Computed values

low-density amorphous InGaZnO₄ (4.75 g/cm³), O atom (neighbours Zn at 1.94 Å (which has 4 O), In at 2.04 Å (5 O), In at 2.20 Å (3 O); 3.68 Å from the defect) at an O vacancy holding one H (charge -1; as H on metal; the missing O was bonded to 2 In and 1 Ga; nearest metals Ga at 1.7 Å, In at 1.9 Å, Ga at 3.3 Å, Zn at 3.6 Å and In at 3.7 Å) by LAK on r²SCAN geometries (remark: such values missed their lab check; a learned potential made the glass; it may ionize in a larger cell; metals trap two of the electrons, and in HSE06 such forms are almost never as stable as charge +1; the sign means little, as η is near 1) → ¹⁷O quadrupole coupling C_Q (eQV_zz/h) -5.22 MHz, η_Q 0.99